Relaxed structures from a DFT study of these cases:
- an O vacancy with 2 N in place of 2 O beside it near the interface of orthorhombic Hf0.5Zr0.5O2(100) on amorphous SiO2
- an O vacancy near the interface of orthorhombic Hf0.5Zr0.5O2(100) on amorphous SiO2

They can include metastable forms and reference structures, such as a clean host or a free molecule. Learned potentials proposed many of the starting structures, and made any amorphous part.

A periodic cell (Hf25N2O171Si37Zr25), relaxed in r2SCAN:
260
Lattice="11.3069 0 0 0.0483 11.343 0 0 0 25.8547" pbc="T T T"
O 9.676 7.993 0
O 11.187 10.267 0.008
O 6.728 1.065 0.168
O 2.864 5.994 0.17
O 4.933 7.648 0.233
O 9.301 1.893 0.303
O 0.329 6.777 0.317
O 7.254 8.836 0.251
O 4.865 4.104 0.402
O 2.435 10.912 0.35
Zr 2.414 1.835 0.941
Hf 1.08 4.965 0.933
Zr 9.104 4.125 0.951
Hf 3.545 9.3 1.056
Zr 11.29 8.611 1.178
Zr 4.644 5.83 1.295
Zr 6.831 10.687 1.277
Hf 10.469 0.609 1.428
Hf 5.907 2.776 1.367
Hf 8.227 7.402 1.4
O 8.8 10.739 1.735
O 4.247 1.589 1.768
O 10.909 3.693 1.827
O 6.596 6.194 1.851
O 1.854 8.446 1.877
O 0.937 1.093 2.447
O 7.69 3.322 2.434
O 2.025 3.416 2.431
O 5.315 10.089 2.408
O 8.895 5.615 2.587
O 9.911 7.933 2.555
O 3.216 5.591 2.668
O 4.153 7.93 2.667
O 11.04 10.238 2.687
O 6.482 1.025 2.756
O 0.703 6.128 2.932
O 5.29 4.033 3.001
O 7.481 8.69 2.962
O 3.007 10.732 3.017
O 9.79 1.617 3.11
Zr 4.594 0.51 3.624
Zr 0.261 2.858 3.618
Zr 2.418 7.333 3.621
Zr 7.061 5.123 3.656
Zr 9.271 9.704 3.724
Hf 7.955 1.82 4.027
Hf 3.429 4.086 4.02
Hf 10.311 6.31 4.013
Hf 5.646 8.6 3.968
Hf 1.26 10.891 3.986
O 3.502 1.996 4.46
O 10.344 4.252 4.52
O 5.824 6.544 4.457
O 1.253 8.808 4.51
O 8.103 11.109 4.538
O 0.515 1.29 5.031
O 5.066 10.348 5.044
O 7.304 3.566 5.064
O 2.754 5.819 5.115
O 9.574 8.104 5.055
O 1.682 3.562 5.239
O 8.479 5.841 5.227
O 3.94 8.091 5.281
O 10.72 10.395 5.297
O 6.194 1.301 5.354
O 4.697 4.263 5.706
O 0.197 6.544 5.713
O 6.97 8.825 5.676
O 2.489 11.096 5.71
O 9.183 2.031 5.764
Zr 2.31 1.809 6.296
Zr 9.117 4.104 6.315
Zr 4.58 6.351 6.288
Zr 0.074 8.645 6.285
Zr 6.868 10.895 6.308
Hf 10.364 0.649 6.635
Hf 8.136 7.441 6.598
Hf 3.655 9.695 6.629
Hf 5.872 2.895 6.668
Hf 1.369 5.15 6.654
O 6.447 6.249 7.093
O 4.143 1.77 7.214
O 10.955 4.003 7.186
O 1.906 8.623 7.183
O 8.685 10.864 7.204
O 0.828 1.143 7.608
O 9.896 7.979 7.647
O 7.638 3.45 7.722
O 3.141 5.676 7.663
O 5.409 10.251 7.696
O 1.996 3.408 7.946
O 8.806 5.722 7.871
O 4.264 8.002 7.887
O 11.026 10.23 7.892
O 6.531 1.172 8.002
O 0.754 6.322 8.336
O 7.51 8.604 8.324
O 9.776 1.797 8.441
O 5.254 3.995 8.405
O 3.068 10.86 8.358
Zr 6.947 5.26 8.922
Zr 2.49 7.443 8.898
Zr 9.234 9.744 8.937
Zr 4.742 0.656 8.98
Zr 0.191 2.925 8.978
Hf 10.24 6.482 9.231
Hf 1.233 10.851 9.168
Hf 3.444 4.043 9.343
Hf 5.71 8.714 9.292
Hf 7.942 1.955 9.358
O 5.738 6.676 9.661
O 1.285 8.811 9.815
O 10.402 4.451 9.896
O 3.563 1.981 10.037
O 8.329 11.301 10.032
O 0.623 1.241 10.124
O 2.756 5.811 10.181
O 9.587 8.172 10.222
O 7.311 3.723 10.403
O 8.433 5.984 10.412
O 5.064 10.472 10.352
O 10.757 10.375 10.494
O 6.21 1.465 10.635
O 1.629 3.53 10.632
O 3.824 8.227 10.592
O 7.015 9.018 10.929
O 4.697 4.3 11.028
O 2.303 10.91 11.019
O 0.175 6.754 11.093
O 9.159 2.24 11.151
Zr 2.157 1.572 11.531
Zr 9.035 4.305 11.527
Zr 4.385 6.381 11.515
Hf 9.964 0.444 11.723
Zr 0.298 8.801 11.655
Zr 6.767 11.004 11.71
Hf 8.204 7.58 11.788
Hf 1.226 5.25 11.866
Hf 5.902 3.075 12.093
Hf 3.596 9.648 12.122
O 6.365 6.409 12.16
O 10.827 3.978 12.518
O 0.242 1.489 12.63
O 8.417 11.219 12.684
N 2.946 5.85 12.789
O 9.808 8.332 12.768
O 3.378 0.717 13.026
O 8.781 5.86 13.008
O 6.026 1.289 13.118
N 1.929 9.038 13.084
O 10.848 10.454 13.134
O 7.419 3.865 13.236
O 4.637 7.859 13.173
O 5.216 10.374 13.217
O 1.857 3.212 13.29
Si 0.232 2.879 13.441
O 4.455 3.304 13.535
O 7.305 8.338 13.496
Si 6.105 7.306 13.558
Si 4.786 0.52 13.831
O 0.714 5.765 13.82
Si 10.111 9.325 14.039
Si 7.796 5.213 14.153
Si 2.225 6.05 14.313
Si 3.117 3.482 14.391
O 6.484 6.1 14.625
O 11.283 8.522 14.816
Si 1.587 8.733 14.755
O 10.941 2.749 14.887
O 2.854 4.837 15.21
O 2.388 7.394 15.189
O 9.02 9.633 15.184
O 4.771 0.701 15.451
O 2.823 2.309 15.483
O 8.662 4.987 15.495
O 0.238 0.368 15.909
O 1.798 9.719 16.072
Si 10.944 1.814 16.204
Si 4.069 1.851 16.399
O 9.438 7.351 16.48
O 9.4 1.619 16.625
O 4.984 3.201 16.565
Si 9.361 5.767 16.744
Si 9.216 8.948 16.658
Si 0.626 10.478 16.915
O 10.757 5.016 17.089
O 0.457 2.614 17.346
O 7.421 3.129 17.348
O 10.568 9.632 17.278
O 7.854 9.199 17.538
Si 5.964 3.639 17.781
O 3.646 1.397 17.898
Si 8.608 2.211 17.899
O 8.569 5.564 18.12
Si 11.024 3.811 18.154
O 6.027 5.213 18.199
O 1.093 11.117 18.345
O 7.976 0.994 18.745
O 9.664 3.12 18.743
Si 7.301 5.831 19.043
Si 7.137 8.943 18.992
O 5.505 2.781 19.07
O 5.516 9.083 19.241
Si 4.228 1.84 19.363
O 0.64 4.301 19.358
O 7.351 7.398 19.38
O 1.267 6.877 19.681
Si 0.412 10.907 19.813
O 10.176 11.336 19.782
Si 8.541 0.096 19.966
O 7.874 9.988 19.994
O 4.716 0.517 20.128
O 0.511 9.332 20.07
O 3.263 2.631 20.416
O 7.444 5.045 20.439
Si 1.158 5.416 20.373
O 3.078 8.714 20.379
Si 1.54 8.215 20.559
Si 4.683 8.775 20.622
O 2.637 5.086 20.903
O 1.065 0.375 21.028
O 5.074 4.312 21.248
O 8.228 0.883 21.327
Si 3.55 3.887 21.439
O 5.173 7.415 21.361
Si 4.714 0.147 21.709
Si 6.58 4.579 21.717
O 0.188 5.506 21.673
O 5.03 9.909 21.727
O 1.091 7.922 22.094
O 7.255 3.224 22.256
O 3.298 0.457 22.372
Si 7.336 1.627 22.42
Si 1.705 0.632 22.49
O 5.854 0.987 22.482
Si 0.456 6.612 22.833
O 6.494 5.738 22.852
Si 5.459 6.989 22.904
O 3.33 3.674 23.034
O 1.372 2.107 23.088
O 1.235 10.92 23.628
O 4.085 6.647 23.668
O 10.4 6.777 23.679
O 8.123 1.384 23.815
O 6.166 8.193 23.752
O 1.607 6.192 23.87
Si 2.457 2.827 24.107
Si 2.82 6.928 24.673
O 3.268 1.716 24.939
O 2.653 8.461 25.159
Si 1.136 11.1 25.223
Si 7.926 1.904 25.302
Si 10.181 6.447 25.268
Si 5.871 8.669 25.252
O 1.835 3.571 25.465
O 10.672 4.796 25.514
O 7.428 3.407 25.646
O 5.202 10.099 25.628
O 0.582 1.22 25.761
O 8.632 5.904 25.816

A periodic cell (Hf25N2O171Si37Zr25, charge +1, net moment 1 μB), relaxed in r2SCAN:
260
Lattice="11.3069 0 0 0.0483 11.343 0 0 0 25.8547" pbc="T T T"
O 11.188 10.274 0.005
O 6.731 1.07 0.165
O 2.865 5.996 0.169
O 4.936 7.651 0.227
O 9.303 1.898 0.307
O 0.328 6.774 0.316
O 7.258 8.836 0.252
O 2.438 10.911 0.346
O 4.865 4.103 0.407
Zr 2.424 1.836 0.93
Zr 9.108 4.127 0.943
Hf 1.081 4.96 0.911
Hf 3.548 9.294 1.034
Zr 11.295 8.613 1.166
Zr 4.647 5.835 1.286
Zr 6.834 10.69 1.265
Hf 10.475 0.611 1.42
Hf 5.915 2.777 1.364
Hf 8.233 7.403 1.394
O 8.803 10.739 1.737
O 4.254 1.59 1.768
O 10.914 3.699 1.826
O 6.598 6.197 1.854
O 1.857 8.45 1.877
O 0.941 1.098 2.445
O 7.697 3.327 2.435
O 2.035 3.421 2.431
O 5.325 10.097 2.406
O 9.918 7.936 2.549
O 8.901 5.618 2.587
O 3.235 5.599 2.677
O 4.161 7.938 2.661
O 11.047 10.239 2.683
O 6.492 1.029 2.755
O 0.715 6.133 2.938
O 5.299 4.026 3.011
O 7.489 8.686 2.968
O 3.013 10.74 3.024
O 9.797 1.62 3.11
Zr 4.6 0.515 3.613
Zr 0.271 2.861 3.605
Zr 7.065 5.125 3.648
Zr 2.424 7.337 3.608
Zr 9.274 9.709 3.71
Hf 7.963 1.826 4.018
Hf 3.437 4.088 4.016
Hf 10.319 6.313 4.002
Hf 5.65 8.605 3.958
Hf 1.264 10.896 3.977
O 3.509 1.998 4.467
O 10.35 4.254 4.522
O 5.828 6.548 4.467
O 1.26 8.81 4.514
O 8.11 11.114 4.541
O 0.522 1.293 5.029
O 5.075 10.353 5.045
O 7.312 3.57 5.068
O 2.761 5.825 5.126
O 9.583 8.106 5.051
O 1.688 3.567 5.243
O 8.482 5.846 5.226
O 3.945 8.099 5.28
O 10.722 10.398 5.293
O 6.2 1.309 5.358
O 4.701 4.268 5.718
O 0.199 6.544 5.72
O 6.975 8.83 5.682
O 2.49 11.099 5.716
O 9.188 2.036 5.768
Zr 2.317 1.81 6.286
Zr 9.127 4.106 6.298
Zr 4.587 6.358 6.276
Zr 0.081 8.647 6.269
Zr 6.878 10.902 6.295
Hf 10.373 0.65 6.618
Hf 1.377 5.152 6.648
Hf 8.145 7.445 6.582
Hf 3.666 9.703 6.618
Hf 5.878 2.9 6.663
O 6.453 6.255 7.104
O 4.149 1.777 7.222
O 10.963 4.006 7.192
O 1.914 8.632 7.188
O 8.691 10.872 7.21
O 0.829 1.149 7.603
O 9.899 7.985 7.646
O 7.642 3.459 7.729
O 3.151 5.678 7.686
O 5.419 10.261 7.697
O 8.818 5.72 7.865
O 4.276 8.009 7.885
O 11.037 10.23 7.884
O 6.54 1.179 8.009
O 2.006 3.412 7.958
O 0.764 6.327 8.341
O 7.524 8.604 8.332
O 9.783 1.8 8.448
O 5.258 3.998 8.428
O 3.08 10.87 8.364
Zr 6.965 5.258 8.9
Zr 2.493 7.452 8.879
Zr 9.247 9.752 8.923
Zr 4.747 0.674 8.973
Zr 0.192 2.923 8.964
Hf 10.241 6.49 9.211
Hf 1.24 10.854 9.152
Hf 3.442 4.069 9.342
Hf 5.723 8.743 9.269
Hf 7.947 1.958 9.354
O 5.732 6.681 9.669
O 1.295 8.809 9.822
O 10.431 4.464 9.916
O 8.34 11.304 10.045
O 0.659 1.246 10.112
O 3.59 2.005 10.064
O 2.747 5.841 10.227
O 9.614 8.182 10.228
O 7.309 3.731 10.409
O 8.438 5.993 10.399
O 5.075 10.485 10.351
O 10.768 10.389 10.482
O 6.227 1.472 10.643
O 1.638 3.536 10.64
O 3.847 8.241 10.58
O 7.017 9.015 10.933
O 2.307 10.905 11.023
O 4.691 4.349 11.057
O 0.17 6.742 11.093
O 9.174 2.249 11.152
Zr 4.486 6.433 11.447
Zr 2.17 1.569 11.526
Zr 9.035 4.311 11.518
Zr 0.287 8.808 11.639
Hf 9.954 0.441 11.718
Zr 6.776 11.006 11.709
Hf 1.186 5.23 11.82
Hf 8.225 7.587 11.783
Hf 5.905 3.075 12.086
Hf 3.602 9.668 12.101
O 6.406 6.399 12.152
O 10.847 3.991 12.529
O 0.243 1.482 12.616
O 8.423 11.216 12.696
N 2.989 5.824 12.836
O 9.822 8.316 12.777
O 3.375 0.693 13.037
O 8.791 5.849 13.003
O 6.007 1.296 13.12
O 4.658 7.825 13.14
N 1.958 8.974 13.072
O 10.871 10.432 13.114
O 7.421 3.855 13.23
O 5.223 10.36 13.213
O 1.85 3.214 13.299
Si 0.226 2.858 13.438
O 4.426 3.332 13.52
O 7.318 8.331 13.497
Si 6.129 7.293 13.559
Si 4.788 0.5 13.84
O 0.739 5.856 13.759
Si 10.131 9.316 14.043
Si 7.811 5.197 14.153
Si 3.105 3.428 14.41
Si 2.213 6.043 14.373
O 6.49 6.081 14.616
O 11.306 8.511 14.814
Si 1.605 8.725 14.762
O 10.931 2.737 14.88
O 2.817 4.797 15.21
O 2.403 7.384 15.227
O 9.041 9.63 15.181
O 4.78 0.678 15.456
O 2.824 2.263 15.494
O 8.677 4.978 15.489
O 0.241 0.361 15.899
O 1.818 9.729 16.056
Si 10.939 1.803 16.204
Si 4.078 1.82 16.417
O 9.441 7.346 16.468
O 9.397 1.603 16.623
O 4.975 3.185 16.561
Si 9.366 5.763 16.745
Si 9.227 8.944 16.66
Si 0.638 10.477 16.911
O 10.767 5.016 17.08
O 0.458 2.612 17.332
O 7.418 3.114 17.332
O 10.588 9.617 17.268
O 7.866 9.199 17.534
Si 5.965 3.627 17.777
O 3.654 1.37 17.91
Si 8.605 2.202 17.896
Si 11.027 3.808 18.149
O 8.57 5.552 18.114
O 6.03 5.202 18.188
O 1.105 11.115 18.337
O 7.978 0.99 18.75
O 9.663 3.118 18.729
Si 7.301 5.823 19.038
Si 7.146 8.939 18.991
O 5.509 2.77 19.064
O 5.526 9.082 19.241
Si 4.238 1.825 19.374
O 0.644 4.296 19.35
O 7.356 7.391 19.364
O 1.273 6.871 19.675
Si 0.423 10.903 19.809
O 10.187 11.334 19.768
Si 8.553 0.089 19.966
O 7.89 9.978 19.991
O 4.733 0.508 20.138
O 0.523 9.327 20.06
O 3.268 2.619 20.417
O 7.446 5.04 20.433
Si 1.163 5.41 20.368
O 3.087 8.705 20.373
Si 1.549 8.209 20.553
Si 4.692 8.768 20.621
O 2.643 5.078 20.894
O 1.078 0.37 21.022
O 5.081 4.3 21.238
O 8.243 0.871 21.329
Si 3.557 3.881 21.434
O 5.183 7.405 21.355
Si 4.726 0.134 21.719
Si 6.585 4.569 21.712
O 0.194 5.5 21.668
O 5.036 9.896 21.733
O 1.101 7.916 22.088
O 7.263 3.213 22.248
O 3.308 0.45 22.377
Si 7.348 1.618 22.418
Si 1.715 0.626 22.484
O 5.869 0.972 22.492
Si 0.46 6.609 22.825
O 6.496 5.724 22.851
Si 5.467 6.98 22.898
O 3.339 3.675 23.03
O 1.382 2.101 23.083
O 1.239 10.917 23.624
O 4.09 6.648 23.665
O 10.404 6.778 23.672
O 6.178 8.182 23.749
O 8.136 1.385 23.816
O 1.606 6.187 23.87
Si 2.466 2.825 24.097
Si 2.822 6.923 24.664
O 3.278 1.718 24.938
O 2.651 8.457 25.156
Si 5.88 8.667 25.243
Si 1.139 11.102 25.216
Si 7.931 1.907 25.297
Si 10.183 6.448 25.258
O 1.84 3.569 25.456
O 10.672 4.793 25.504
O 7.431 3.409 25.647
O 5.209 10.097 25.62
O 0.588 1.223 25.759
O 8.635 5.906 25.815
O 9.679 7.995 25.848

A periodic cell (Hf25N2O171Si37Zr25, charge +1, net moment 1 μB), relaxed in r2SCAN:
260
Lattice="11.3069 0 0 0.0483 11.343 0 0 0 25.8547" pbc="T T T"
O 9.674 7.994 0.003
O 11.185 10.273 0.017
O 6.728 1.066 0.166
O 2.862 6 0.163
O 4.932 7.651 0.226
O 9.3 1.891 0.307
O 0.327 6.776 0.319
O 7.252 8.835 0.256
O 4.858 4.098 0.41
O 2.437 10.914 0.359
Zr 2.421 1.836 0.937
Zr 9.107 4.123 0.947
Hf 1.081 4.964 0.924
Hf 3.544 9.29 1.04
Zr 11.289 8.611 1.175
Zr 4.642 5.833 1.281
Zr 6.83 10.689 1.272
Hf 10.47 0.607 1.429
Hf 5.911 2.773 1.367
Hf 8.226 7.4 1.398
O 8.798 10.734 1.743
O 4.25 1.586 1.778
O 10.912 3.692 1.831
O 6.593 6.189 1.852
O 1.853 8.447 1.881
O 7.693 3.321 2.439
O 2.03 3.413 2.439
O 5.323 10.093 2.417
O 0.938 1.09 2.458
O 8.896 5.612 2.588
O 9.911 7.931 2.556
O 3.223 5.591 2.665
O 4.159 7.931 2.661
O 11.042 10.235 2.691
O 6.49 1.025 2.755
O 0.707 6.127 2.937
O 5.294 4.02 3.013
O 7.483 8.677 2.975
O 3.01 10.731 3.041
O 9.793 1.613 3.118
Zr 4.599 0.511 3.621
Zr 0.266 2.853 3.611
Zr 7.06 5.117 3.648
Zr 2.42 7.332 3.61
Zr 9.27 9.702 3.717
Hf 7.958 1.818 4.022
Hf 3.43 4.08 4.012
Hf 10.312 6.306 4.005
Hf 5.644 8.599 3.964
Hf 1.26 10.887 3.987
O 3.501 1.987 4.476
O 10.345 4.246 4.525
O 5.822 6.54 4.462
O 1.25 8.801 4.514
O 8.097 11.104 4.544
O 0.516 1.287 5.047
O 7.307 3.561 5.07
O 2.755 5.814 5.112
O 9.575 8.099 5.058
O 5.067 10.347 5.06
O 1.682 3.557 5.24
O 8.477 5.836 5.224
O 3.938 8.091 5.278
O 10.714 10.39 5.297
O 6.186 1.301 5.351
O 4.693 4.255 5.714
O 0.191 6.535 5.72
O 6.964 8.82 5.692
O 2.479 11.086 5.736
O 9.18 2.021 5.775
Zr 2.313 1.805 6.292
Zr 9.122 4.096 6.302
Zr 4.583 6.346 6.272
Zr 0.075 8.638 6.274
Zr 6.867 10.896 6.296
Hf 10.376 0.643 6.627
Hf 1.369 5.14 6.642
Hf 8.137 7.43 6.584
Hf 3.661 9.688 6.627
Hf 5.876 2.893 6.661
O 6.448 6.236 7.093
O 4.144 1.757 7.236
O 10.958 3.986 7.192
O 1.913 8.608 7.179
O 8.687 10.853 7.206
O 0.836 1.133 7.629
O 7.64 3.446 7.726
O 3.142 5.668 7.662
O 9.891 7.973 7.655
O 5.42 10.247 7.724
O 2 3.398 7.949
O 8.809 5.709 7.864
O 4.274 7.995 7.879
O 11.035 10.219 7.883
O 6.54 1.168 7.994
O 0.753 6.305 8.337
O 7.52 8.575 8.343
O 5.256 3.983 8.415
O 3.079 10.837 8.395
O 9.785 1.779 8.452
Zr 6.947 5.257 8.911
Zr 2.495 7.428 8.87
Zr 9.223 9.742 8.907
Zr 4.754 0.657 8.974
Zr 0.193 2.914 8.974
Hf 10.235 6.458 9.209
Hf 1.234 10.845 9.16
Hf 7.946 1.959 9.342
Hf 3.443 4.037 9.335
Hf 5.713 8.707 9.287
O 5.731 6.676 9.656
O 1.268 8.788 9.791
O 10.387 4.433 9.89
O 8.316 11.299 10.019
O 3.56 1.958 10.056
O 0.621 1.223 10.155
O 2.749 5.803 10.178
O 9.649 8.175 10.256
O 7.315 3.723 10.406
O 8.43 5.996 10.406
O 10.732 10.377 10.45
O 5.044 10.474 10.412
O 6.216 1.462 10.621
O 1.631 3.516 10.639
O 3.821 8.234 10.579
O 7.031 9.029 10.921
O 4.69 4.306 11.03
O 0.161 6.713 11.088
O 2.251 10.858 11.08
O 9.156 2.226 11.161
Zr 2.166 1.562 11.544
Zr 9.032 4.306 11.527
Zr 4.38 6.385 11.492
Zr 0.177 8.757 11.533
Hf 10.016 0.462 11.705
Zr 6.839 11.021 11.697
Hf 8.192 7.577 11.797
Hf 1.229 5.231 11.863
Hf 5.907 3.072 12.075
Hf 3.71 9.705 12.066
O 6.346 6.437 12.15
O 10.83 3.964 12.51
O 0.252 1.473 12.669
O 8.51 11.162 12.679
N 2.927 5.91 12.781
O 9.8 8.293 12.799
O 3.443 0.654 12.989
O 8.758 5.856 13.002
O 6.089 1.292 13.113
O 4.622 7.907 13.141
O 10.971 10.356 13.068
O 7.397 3.874 13.231
N 1.985 9.061 13.188
O 5.305 10.374 13.208
O 1.864 3.203 13.29
Si 0.234 2.881 13.454
O 4.446 3.265 13.511
O 7.298 8.339 13.501
Si 6.082 7.327 13.553
Si 4.852 0.516 13.825
O 0.713 5.731 13.835
Si 10.149 9.308 14.032
Si 7.767 5.221 14.153
Si 2.22 6.034 14.316
Si 3.128 3.453 14.395
O 6.442 6.105 14.606
O 10.938 2.755 14.895
O 11.294 8.506 14.855
Si 1.58 8.729 14.888
O 2.881 4.825 15.189
O 2.408 7.385 15.19
O 9.057 9.663 15.16
O 4.8 0.696 15.439
O 2.834 2.279 15.478
O 8.632 5.014 15.493
O 0.254 0.371 15.915
Si 10.95 1.82 16.213
O 1.784 9.704 16.182
Si 4.087 1.836 16.399
O 4.986 3.196 16.547
O 9.415 7.376 16.468
O 9.408 1.608 16.629
Si 9.193 8.974 16.648
Si 9.346 5.788 16.74
Si 0.592 10.508 16.971
O 10.745 5.032 17.063
O 0.461 2.636 17.341
O 7.424 3.131 17.324
O 10.533 9.658 17.295
O 7.818 9.226 17.502
Si 5.968 3.643 17.764
O 3.666 1.381 17.894
Si 8.606 2.217 17.893
Si 11.017 3.835 18.141
O 8.571 5.578 18.122
O 6.028 5.217 18.171
O 1.052 11.167 18.381
O 7.967 1.005 18.738
O 9.66 3.134 18.728
Si 7.289 5.844 19.029
Si 7.108 8.96 18.965
O 5.508 2.792 19.055
O 5.49 9.105 19.229
O 0.629 4.335 19.34
O 7.324 7.414 19.34
Si 4.238 1.846 19.363
O 1.271 6.9 19.684
O 10.099 0.004 19.817
Si 0.382 10.928 19.852
Si 8.51 0.105 19.967
O 7.855 9.992 19.969
O 4.735 0.537 20.141
O 0.501 9.35 20.077
O 3.261 2.639 20.402
O 7.431 5.066 20.428
Si 1.15 5.436 20.369
O 3.068 8.745 20.391
Si 1.534 8.236 20.569
Si 4.675 8.797 20.622
O 2.622 5.09 20.904
O 1.038 0.397 21.055
O 5.064 4.328 21.231
O 8.174 0.885 21.322
Si 3.544 3.894 21.43
O 5.167 7.433 21.352
Si 4.711 0.161 21.722
Si 6.569 4.594 21.706
O 0.175 5.524 21.663
O 5.036 9.925 21.73
O 1.085 7.936 22.102
O 7.242 3.24 22.251
O 3.286 0.462 22.369
Si 7.313 1.645 22.426
Si 1.697 0.641 22.506
O 5.83 1.01 22.517
O 6.483 5.75 22.845
Si 0.447 6.622 22.829
Si 5.453 7.003 22.893
O 3.336 3.675 23.028
O 1.369 2.114 23.108
O 1.234 10.922 23.64
O 4.078 6.665 23.659
O 10.393 6.781 23.681
O 6.165 8.202 23.747
O 8.123 1.403 23.81
O 1.597 6.194 23.867
Si 2.467 2.834 24.107
Si 2.813 6.931 24.662
O 3.277 1.722 24.944
O 2.643 8.463 25.161
Si 5.874 8.672 25.247
Si 1.137 11.102 25.231
Si 7.926 1.907 25.3
Si 10.179 6.447 25.266
O 1.843 3.574 25.469
O 10.672 4.794 25.514
O 5.203 10.1 25.632
O 7.427 3.408 25.655
O 0.585 1.223 25.773
O 8.632 5.903 25.819
